At the r2SCAN level, the (101) surface plane of nickel diphosphide (NiP2) [Pnnm] (NM calculation) shows a work function of 5.3 eV.